Computed values

Crystal & Space group & Case & Method & Remark & Result \\
\hline
single Cu adatom on the Cu_0.75Ga_0.25 surface alloy on Cu(111) (alloyed in the top layer only) & - & - & transition-state theory on RPBE with r2SCAN+rVV10's prefactor & not checked against measurements; the added element's arrangement is assumed; only a scale, as the barrier is under 3 kT & hopping rate per path in the easiest direction at 400 °C 1.4e+11 s⁻¹ \\
TiN(111) capped by 1 ML O in the next-layer N positions, with one in three O bearing H & - & reaction O-H* + Ta(NMe2)5 → O-Ta(NMe2)4* + HNMe2 (Ta(NMe2)5 = pentakis(dimethylamido)tantalum), simulation cell cross-section 0.93 nm² & RPBE//r2SCAN+rVV10 & r2SCAN+rVV10 missed its lab check on barriers; from a constrained structure, not a true saddle & ETS − EIS, with the adsorbed state as initial state (IS) 2.68 eV; transition-state energy relative to the separated reactants 3.44 eV \\
gas-phase dissociation ZnCpEt⁻ (rearranged) → ZnEt⁻ + Cp & - & - & ωB97M-V//ωB97X-D3(BJ) & not checked against measurements; the ion is at best metastable & dissociation energy D_0 2.07 eV \\
Al(OH)2(H2O)-NHAl(OH)2(H2O) + HF2⁻ + NH4⁺ reaction (aqueous, Al-N cleavage, AlN cluster model) & - & pathway with the new ligand coordinating to the metal first, 3 additional explicit waters, preformed etchant complex at 1 mol/L & B3LYP-D4/C-PCM & this method missed its lab check; the metal has fewer neighbors than in many solids, so may react far more easily than its film; the metal may hold too few waters; ωB97M-V's barriers on metals are below measured ones; forms with a further bridge, which can be much lower, were left out & Gibbs energy change at 25 °C on going from the structure at the foot of the ωB97M-V barrier to the one at its top 36.1 kJ mol⁻¹ \\
YNi2Ge2 & I4/mmm & - & RPBE & not checked against measurements & ballistic conductance per unit area across the (001) plane 0.711 ×10¹⁵ S/m²; ballistic conductance per unit area across the (100) plane 0.600 ×10¹⁵ S/m²; ballistic conductance per unit area across the (110) plane 0.585 ×10¹⁵ S/m²; ballistic conductance per unit area across the (101) plane 0.645 ×10¹⁵ S/m²; ballistic conductance per unit area across the (111) plane 0.613 ×10¹⁵ S/m²; orientation-averaged ballistic conductance per unit area 0.655 ×10¹⁵ S/m² \\
dissociative ionization of gas-phase SiHFI by electron impact to give SiFI⁺ + H + 2e⁻ & - & - & B2GP-PLYP-D3(BJ)//ωB97X-D3(BJ) & not checked against measurements & 0 K thermochemical limit for the reaction 11.27 eV \\
bromellite (BeO) & - & Cl interstitial defect, chemical potentials referenced to the elemental phases & r2SCAN with HSE06 band edges & a lower state may be missing; the guest may have taken a host atom's site; not checked against measurements & formation energy for EF in the middle of the band gap 9.84 eV; stable charge state q at midgap EF 1 e \\
gas-phase dissociation SnMeF3⁺ → SnMeF2⁺ + F & - & - & ωB97M-V//ωB97X-D3(BJ) & not checked against measurements & dissociation energy D_0 1.68 eV \\
In-Ga-Zn oxide (amorphous, 5:1:3 metal atomic ratio) & - & Zn atom (bonded to 4 O; 2.78 Å from the defect) at an O vacancy holding one H (charge -1; as H on metal; the missing O was bonded to 1 Ga and 2 Zn; nearest metals In at 1.6 Å, In at 1.8 Å, Zn at 1.9 Å, Zn at 3.5 Å and In at 3.6 Å) & r2SCAN meta-GGA & not checked against measurements; a learned potential made the glass; it may ionize in a larger cell; metals trap two of the electrons, and in HSE06 such forms are almost never as stable as charge +1; without the cell's charged background, about 0.2 eV higher per unit of positive charge; with the core hole its sign may differ & ΔEB(Zn 1s, initial state) with respect to the pristine-film Zn average 0.42 eV; Zn 1s BE shift (initial state only, same atom, defective minus pristine) 0.02 eV \\
InGaZnO4 (indium gallium zinc oxide) & P2/m, no. 10 & S atom occupying an O lattice site, Ga/Zn order: rows, defect charge: 0, site: O, coordination: 1 × Ga at 1.94 Å, 3 × In at 2.21–2.23 Å & r2SCAN meta-GGA & such values missed their lab check & mean O 1s BE shift vs. defect-free bulk in the initial-state approximation (2 atoms 3.0 Å from the defect centre, lower-valued of 2 groups at this distance) -0.04 eV; initial-state ΔEB(O 1s) w.r.t. perfect crystal (avg. of 3 atoms at r = 3.0 Å from defect center, higher-valued of 2 site types at this r) 0.04 eV; initial-state shift in O 1s core-electron binding energy (ΔCEBE) from its perfect-crystal value, for a single atom 3.1 Å from the defect center -0.01 eV; mean initial-state O 1s binding energy shift of 5 atoms at 3.3 Å from the defect centre, relative to the pristine crystal -0.06 eV; initial-state shift in O 1s core-electron binding energy (ΔCEBE) from its perfect-crystal value, for a single atom 4.2 Å from the defect center 0.23 eV; initial-state shift in O 1s core-electron binding energy (ΔCEBE) from its perfect-crystal value, for a single atom 4.6 Å from the defect center 0.14 eV \\
gaseous TeI4 & - & name: tellurium tetraiodide & r2SCAN-D4//ωB97X-D3(BJ) & not checked against measurements & vertical IE 8.31 eV; adiabatic ionisation energy to the rearranged cation 7.96 eV; adiabatic electron affinity 3.78 eV \\
the reaction CH3C(CH2)OH* → CH3C(CH)OH* + H* on Ru(10-11) & - & - & RPBE//rev-vdW-DF2 & not checked against measurements & reaction energy with each species adsorbed separately -0.38 eV \\